HfZrS2Te2 (space group P-3m1), (0001)-plane biaxial strain: +1.5%, cell clamped out of plane; DFT (LDA) (remark: doubtful); strain energy per atom 3.020 meV atom⁻¹
VAu (space group P4/mmm); HISS; density of electronic states g(E) within roughly 0.4 eV on either side of the Fermi level 0.493 states/eV per atom; highest zone-center phonon frequency of the computed cell 250.6 cm-1
VNb (space group Fd-3m), keeping the TaNb lattice; DFT (LDA) (remark: doubtful); magnetization M 0.00 μB per atom
HgZn3Se2Te2 (space group P3m1), uniaxial [11-20] strain of -1.5%; SevenNet-0+D3(BJ) (machine-learned potential); strain energy per atom 0.627 meV atom⁻¹; stress along the uniaxial loading direction (positive for tension) -0.493 GPa